According to r2SCAN+rVV10, barium at the lanthanum position (Ba_La) in LaTi2Rh2 (I4/mmm, no. 139) (1-in-5 replacement) has a substitution energy of 1.3 eV.
According to PBEsol, carbon at the phosphorus position (C_P) in PdWP2 (P6_3/mmc, no. 194) (1-in-16 replacement) has a substitution energy of 2.1 eV.
According to PET-OMat-S (machine-learned potential), lead at the platinum position (Pb_Pt) in sudovikovite (platinum diselenide) (1-in-9 replacement) (remark: doubtful: it includes the strain energy of another functional's geometry) has a substitution energy of 1.2 eV.
According to PBEsol, nickel at the aluminum position (Ni_Al) in MgLa3Al2 (P4/mmm, no. 123) (1-in-8 replacement) has a substitution energy of 0.4 eV.
According to optB88-vdW, scandium at the hafnium position (Sc_Hf) (6-fold site) in Hf5IrGa2 (Fmmm, no. 69) (1-in-20 replacement) (remark: doubtful: it includes the strain energy of another functional's geometry) has a substitution energy of -0.1 eV.
According to r2SCAN, Mg substituting for Be in Li2BeSiTe4 (I-4) (1 in 4) has a substitution energy of -1.0 eV.
At the HSE06 level, zirconium at the scandium position (Zr_Sc) (site 3 of 3) in Y2Sc3In2N7 (R3m, no. 160) (1-in-9 replacement) (remark: doubtful: it includes the strain energy of another functional's geometry) shows a substitution energy of 0.3 eV.
At the HSE06 level, oxygen at the sulfur position (O_S) (site 2 of 2) in Y4GaAsS2 (P2/m, no. 10) (1-in-8 replacement) shows a substitution energy of 0.0 eV.